Compound; Space group; Case; Method; Result; expt.
β-gallium(II) telluride; -; 2D sheet, 1L; rev-vdW-DF2; ionization potential 5.51 eV; GaTe (C2/m): ionisation energy = 4.95 eV
orthorhombic WTa3N4; Imm2; -; r²SCAN; density of states within about 0.2 eV of the Fermi level 0.276 states/eV per atom; -
ZnTe; F-43m; -; GGA-PBE; calculated band gap 1.09 eV; band gap = 2.26 eV (298 K)
AlAs (aluminum arsenide); -; slab model of the (110) surface, thickness ~10 Å, N replacing the outermost As atoms; GGA-PBE; work function 4.69 eV; -